Computed values

compound  case  theory  remark  ¹⁷O C_Q [MHz]  η (EFG)
InGaZnO4 in a low-density amorphous state at 4.75 g/cm³  O atom (bonded to 2 In and 1 Zn; 3.26 Å from the defect) at an O vacancy (charge 0; the missing O was bonded to 3 In; nearest metals In at 1.9 Å, In at 2.1 Å, In at 2.4 Å, Ga at 3.3 Å and Ga at 3.6 Å)  r2SCAN  such values missed their lab check; a learned potential made the glass  5.71  0.53